{"formula": "hexagonal Mg3Y3CuZn2", "sg": "P-62m", "xc": "PET-OMat-S (machine-learned potential)", "remark": "without LO-TO splitting", "highest Γ-point phonon frequency [1/cm]": 253}
{"formula": "tetragonal LaRhAsO", "sg": "P4/nmm", "case": "Sb_As center, 1 in 8", "xc": "r2SCAN", "a [Å]": 4.133, "lattice constant c [Å]": 8.658, "average distance from the dopant site to its 4 nearest neighbors [Å]": 2.586, "relative variation of the volume per atom [%]": 1.385}
{"formula": "monoclinic Hf3TiS4Se4", "sg": "Cm", "case": "two-dimensional structure, 2 layers", "xc": "HSE03", "calculated E_gap [eV]": 0.84}
{"formula": "SiBiTe3", "case": "sheet", "xc": "PBEsol", "ionization potential (IP) [eV]": 5.30}
{"formula": "ScIn2AlN4", "sg": "R3m", "xc": "r2SCAN", "remark": "doubtful", "harmonic mean of the directional hole effective masses [mₑ]": 0.624}
{"formula": "CsCl-type RhIn", "sg": "Pm-3m", "case": "Si substituting for In, 3.7% Si", "xc": "r2SCAN", "near-Fermi-level density of states (DOS, window half-width ≈ 0.4 eV) [states/eV per atom]": 0.500}
{"formula": "rhombohedral KNbO3", "sg": "R-3", "xc": "rMGGAC", "calculated E_gap [eV]": 4.50}
{"formula": "Yb2CdS4", "sg": "I41/amd", "case": "neutral S vacancy, 28-atom cell", "xc": "rev-vdW-DF2", "near-Fermi-level density of states (DOS, window half-width ≈ 0.4 eV) [states/eV per atom]": 0.265}